First-principles data

compound	system	method	remark	result
atomic O adsorbed on Al-terminated RuAl(100) precovered with 13.0 O per nm²	1.07 nm² cell	r2SCAN+rVV10//rev-vdW-DF2	the same calculation in rev-vdW-DF2 missed its lab check on clean surfaces; the surface itself rearranges; the layer rearranges into a lower form than its reference; may include a further rebuilding of the surface	formation energy referenced to gas-phase H$_2$O and H$_2$ -1.19 eV; change in adsorption energy relative to the clean surface (positive = weaker binding) -0.24 eV
interstitial oxygen close to the interface of SiO$_2$ with the (001) face of silicon (model 2)	2.4 Å into the Si from interface 1, bonded to 2 Si at charge 0, Fermi level at the VBM of Si, against O2 molecules	HSE06	one site in one model; not checked against measurements	formation energy, charge state 0 -2.88 eV
I-precovered Ru(0001) (4.9 I per nm²) with adsorbed C$_2$H$_5$	1.02 nm² surface supercell	rev-vdW-DF2	this method missed its lab check on clean surfaces	formation energy referenced to gas-phase CH$_4$ and H$_2$ 1.43 eV; change in adsorption energy relative to the clean surface (positive = weaker binding) 0.69 eV
near-interfacial oxygen vacancy in the HfO$_2$/Ge(001) system	4.4 Å into the amorphous HfO2 from interface 2, the lower (001) face of Ge against HfO2, at a site bonded to 3 Hf, Fermi level at the VBM of Ge, against O2 molecules	HSE06	one site in one model; a lower structure may be missing; not checked against measurements	formation energy, charge state +2 2.61 eV
O-precovered Ir(111) (9.7 O per nm²) with adsorbed CH$_2$OH	1.03 nm² surface supercell	RPBE//rev-vdW-DF2	the same calculation in rev-vdW-DF2 missed its lab check on clean surfaces; the layer rearranges into a higher form than its reference, and a lower one may exist; the search may have missed a lower arrangement of the layer	formation energy taking CH$_4$(g), H$_2$O(g) and H$_2$(g) as reference states 2.12 eV; change in adsorption energy relative to the clean surface (positive = weaker binding) 0.51 eV
SiHCl$_2$ adsorbed on the Si-terminated Mo$_3$Si(110) surface pre-covered by 5.9 I nm⁻²	1.35 nm² surface supercell	optB88-vdW//rev-vdW-DF2	the same calculation in rev-vdW-DF2 missed its lab check on clean surfaces; an adsorbed state may be short-lived	formation energy taking HCl(g), SiH$_4$(g) and H$_2$(g) as reference states -0.94 eV; change in adsorption energy relative to the clean surface (positive = weaker binding) 1.90 eV
SiHI$_2$ adsorbed on Co/Si-terminated CoSi(100) precovered with 1.3 iPr-amd per nm²	1.56 nm² cell, iPr-amd: N,N'-diisopropylacetamidinate	RPBE//rev-vdW-DF2	the same calculation in rev-vdW-DF2 missed its lab check on clean surfaces; a bond is so stretched that an adsorbate may be little more than its pieces	formation energy taking HI(g), SiH$_4$(g) and H$_2$(g) as reference states -1.72 eV
substitutional nitrogen (N_O) near the interface in an amorphous Al$_2$O$_3$-on-InGa$_3$Zn$_2$O$_8$ stack, both layers amorphous	6.3 Å into the amorphous InGa3Zn2O8 from interface 1, at a site bonded to 1 Ga + 2 In + 1 Zn, Fermi level at the VBM of amorphous InGa3Zn2O8, against N2 molecules and O2 molecules	r²SCAN	one site in one model; not converged with the cell's size; not checked against measurements	formation energy, charge state +1 3.57 eV
Co(PF$_3$)$_4$ on Co/Si-terminated CoSi$_2$(110)	-	optB88-vdW//rev-vdW-DF2	the same calculation in rev-vdW-DF2 missed its lab check; some starts fell apart, so it may be short-lived	energy of formation from Co(s), HF(g), PH$_3$(g) and H$_2$(g) -8.41 eV
interstitial O in amorphous In-Ga-Zn oxide (In:Ga:Zn = 2:1:2)	at a site where it rests at charge 0 as a peroxide ion, with O bonded to Ga at 1.93 Å, In at 2.32 Å, In at 2.50 Å, and O bonded to Ga at 1.99 Å, Zn at 2.05 Å, Fermi level at the conduction band minimum, against ½O2	r²SCAN	a learned potential made the glass; not checked against measurements, and a related check on crystals missed; one site in one model; includes a lasting rearrangement of the glass	formation energy of the defect in the -2 charge state -0.40 eV
Rh(cod) adsorbed on Rh(100)	cod: 1,5-cyclooctadiene	RPBE//rev-vdW-DF2	the same calculation in rev-vdW-DF2 missed its lab check	formation energy referenced to solid Rh and gas-phase CH$_4$ and H$_2$ 8.60 eV
interstitial H in a non-crystalline In-Si-Zn mixed oxide (In:Si:Zn = 3:1:2 by moles of metal)	mean over 6 sites with 3 In around the hydroxyl's O, Fermi level at the conduction band minimum, against ½H2	HSE06	a learned potential made the glass; not checked against measurements	formation energy of the defect in the +1 charge state -0.54 eV